DFT results

Calculations on triclinic Sr4Ru2CoNiSi4 in P1 with optPBE-vdW (remark: doubtful: it includes the strain energy of another functional's geometry) yield a total energy with respect to the I-42m-ordered phase of 3.356 meV atom⁻¹.
Calculations on tetragonal Fe4Ni2GaPb in P-4m2 with MS-B86bl yield a DOS within ~0.2 eV of EF of 0.534 states/eV per atom, an electron spin polarization in an energy window around EF of -22.05 % and a maximum spin magnetic moment on a single atom of 2.798 Bohr magnetons.